With DFT-PBEsol, we obtain for ordered In₀.₅Ga₀.₅As [No. 156] a heat of formation of -0.21 eV atom⁻¹.
With PET-MAD-S 1.6 (machine-learned potential), we obtain for ordered Hg₀.₅Zn₀.₅Se₀.₅Te₀.₅ [No. 160] a heat of formation of -0.46 eV atom⁻¹.
With DFT-PBE, we obtain for NbP [No. 194] a heat of formation of -0.68 eV atom⁻¹.
Calculations on RbLiCuBr4 [I-4m2] with DFT-PBEsol yield a heat of formation of -1.03 eV atom⁻¹.
Calculations on Cr₃Se₄ [No. 12] (spin-polarized, FM) with revTPSS yield a heat of formation of -0.54 eV atom⁻¹.
Calculations on Dy₃Ni₆Si₂ [No. 229] with DFT-PBE yield a heat of formation of -0.66 eV atom⁻¹.
With PBE+D3(BJ), we obtain for Zn4S3Se [P3m1] a heat of formation of -0.86 eV atom⁻¹.
With PET-OMat-S (machine-learned potential), we obtain for CuIn₄ [No. 139] (remark: doubtful: it relaxed to a cell whose proportions differ from the given one's by over 8%) a heat of formation of 0.05 eV atom⁻¹.
With DFT-PBEsol, we obtain for AuInTe₂ [No. 156] a heat of formation of -0.09 eV atom⁻¹.
With PET-OMat-S (machine-learned potential), we obtain for TiSiC₂ [No. 156] (ordered P3m1 structure with 12% unlike-atom pairs) a heat of formation of -0.17 eV atom⁻¹.
Calculations on CrMoB₈ [No. 12] with RPBE (remark: doubtful: it includes the strain energy of another functional's geometry) yield a heat of formation of -0.20 eV atom⁻¹.
Calculations on LiCuTa2O6 [R32] with DFT-PBEsol yield a heat of formation of -2.43 eV atom⁻¹.